Calculated properties

At the r2SCAN+rVV10 level, an O atom (in C5O5W; bonded to C; 3.6 Å above the adsorbate-free surface's top heavy atom; one of 4 alike) of the adsorbed product of the step W(CO)6 → W(CO)5* + CO on α-cristobalite SiO2(101) with 4.9 single silanols per nm² (coverage 0.61 per nm²) (remark: the product may have lower forms) shows a bond length O-C of 1.15 Å.

At the r2SCAN+rVV10 level, an O atom (in C2F3O2; bonded to C, and to Hf of the surface; one of 2 alike) of reacted CF3COOH (split into C2F3O2 (on Hf) and H (on O)) on bare monoclinic-phase HfO₂ (1̄11) substrate (coverage 0.76 per nm²) (remark: other products may be lower) shows a bond length O-C of 1.24 Å, a bond length O-Hf (to the surface) of 2.20 Å and a height above the adsorbate-free surface's top heavy atom of 0.9 Å.